Simulation summary

Crystal	Case	Theory	Remark	Bader charge of the attacked Ge [e]	Bader charge of the leaving O [e]	Bader charge of the molecule's Cl [e]	Bader charge of the transferred H [e]
GeO2 with an amorphous structure	reaction Ge-O + HCl → Ge-Cl + H-O of one molecule with one Ge-O bond, product state for one 1.75 Å Ge–O bond chosen for a low-energy transition state, attacked Ge bonded to 4 O, leaving O bonded to 2 Ge with a bond angle of 128°	r2SCAN+rVV10	a learned potential made the glass	2.39	-1.20	-0.48	0.63